DFT results

With r2SCAN meta-GGA, we obtain for AlZnCuCa [R3m, No. 160] a phonon-limited resistivity at 300 K of 12.4 μΩ cm.